Calculated properties

the reaction SiHI* → SiH* + I* on Co/Si-terminated CoSi(100)
functional: harmonic transition-state theory on rev-vdW-DF2
remark: this method missed its lab check on barriers; a bond is so stretched that an adsorbate may be little more than its pieces
log₁₀ of the forward rate constant k_f (s⁻¹) at 200 °C: 9.2
log₁₀ of the forward rate constant k_f (s⁻¹) at 300 °C: 9.7
log₁₀ of the forward rate constant k_f (s⁻¹) at 400 °C: 10.0